Simulation summary

| crystal | symmetry | method | electron effective mass [m_e] |
|---|---|---|---|
| NaInO2 | R-3m | SCAN | 0.29 |